compound & symmetry & case & functional & remark & me* [m0] & measured \\
\hline
MgPbSeTe & P3m1 & - & DFT (PBEsol) & - & 0.40 & - \\
ruthenium(VIII) oxide & C2/c & - & r2SCAN meta-GGA & - & 2.37 & - \\
InAsAlN3 & P21 & - & r2SCAN meta-GGA & doubtful & 0.62 & - \\
AlGaIn2O6 & R3 & - & DFT (PBEsol) & - & 0.23 & - \\
LuInN2 & P3m1 & - & DFT (PBE) & - & 0.15 & - \\
Li2NbO6V & R-3 & cell parameters taken from Li2TaNbO6 & r2SCAN meta-GGA & - & 0.57 & - \\
4H-silicon carbide & P6_3mc & - & DFT (PBEsol) & - & 0.35 & electron mass = 0.36 m_e (4H, 300 K) \\
molybdenum diselenide & - & atomically thin sheet & DFT-LDA & doubtful & 0.54 & - \\